PBEsol gives Ir2Sb2TaY (Pmn21) an electron effective mass of 0.69 m_e.
r²SCAN+D3(BJ) predicts that CdBiS2Cl (C2/m) has an electron effective mass of 0.38 m_e.
GAM predicts that Br2Cl4Rb2Zr (I4/m) (remark: doubtful) has an electron effective mass of 2.38 m_e.
PBEsol gives BeMg5NiO8 (Immm) an electron effective mass of 0.93 m_e.